At the DFT-PBEsol level, AuNb (Pmma) shows a lowest optical phonon frequency at Γ (imaginary shown as negative) of 78.24 1/cm, an EPC constant λ of 0.378 and a conduction-electron mean free path at 300 K of 5.980 nm.

At the optB88-vdW level, Y3N2 (P-3m1) shows a mean atomic volume of 18 Å3/atom.

According to r²SCAN+D4, ordered In0.5Ga0.5S0.5Se0.5 (R3m) has a m_h* (harmonic average over directions) of 0.372 m₀.

According to DFT-HSE06, PdZr2As3 (P-4m2) has a formation energy per atom of -1.0 eV/atom.

According to DFT (LDA), Zr3MgN (Pm-3m) (remark: without LO-TO splitting) has a highest phonon wavenumber at q = 0 (without LO–TO splitting) of 558 1/cm.

At the DFT (LDA) level, Sb2STeSe (P2/m) shows a K_0 of 42 GPa.

At the DFT-PBEsol level, V3Ta2MoC6 (P4mm) shows a lowest optical phonon frequency at Γ (imaginary shown as negative) of 81.65 1/cm.

According to DFT-HSE06, GaCa3O (Pm-3m) (+1.6% (001) biaxial strain, out-of-plane dimension fixed) has a calculated band gap E_g of 0.0 eV.